Computed values

According to DD-PBE0, Bi2CN2O2 (P-3m1) (+2.4% biaxial strain in the (10-10) plane) has a calculated bandgap energy of 2.9 eV. At the LDA level, ordered Mg$_{0.5}$Zn$_{0.5}$CuO$_2$ (Pmm2, orthorhombic) shows a calculated bandgap energy of 0.0 eV.